DFT results

1. barium-doped ZrO2 in the polar Pca2_1 phase, Ba on 3.12% of cation sites with compensating V_O on 1.56% of O sites, (001) film, εxx = εyy = -2%, single SQS cell (Zr31BaO63): r²SCAN+rVV10 V per cation 33.30 Å3, average anion off-centering along the polar direction, relative to the fluorite sites 0.311 Å, half the trace of the in-plane stress tensor (tensile positive) -9.0 GPa
2. neodymium-doped ZrO2 in the polar Pca2_1 phase, Nd on 6.25% of cation sites with compensating V_O on 1.56% of O sites, zero stress, one Zr30Nd2O63 SQS supercell, best unconstrained minimum-energy path found for switching 32 f.u.: r²SCAN+rVV10 (remark: 4f levels left out) volume per cation site (TS) 34.51 Å3, calculated band gap (at the transition state) 4.0 eV
3. polar orthorhombic (Pca21) HfO2 with 12.5% Ce on the cation sites, the dopants filling adjacent cation planes in turn, normal to the a axis, unstressed, Hf28Ce4O64 simulation cell, polarization switching of 32 f.u. along the lowest unconstrained path identified: r²SCAN+rVV10 volume per cation site (TS) 33.83 Å3, calculated band gap (at the transition state) 2.1 eV
4. Al-doped tetragonal (P42/nmc) HfO2 with Al on 12.5% of cation sites and compensating vacancies on 3.12% of O sites, in-plane cell vectors of the polar phase's (001) plane scaled by 0% biaxial strain, own orientation of lowest energy, one special quasi-random Hf28Al4O62 cell: r²SCAN+rVV10 (remark: the tetragonal cell is distorted, and is tetragonal only on average) V per cation 32.74 Å3, half the trace of the in-plane stress tensor (tensile positive) -1.5 GPa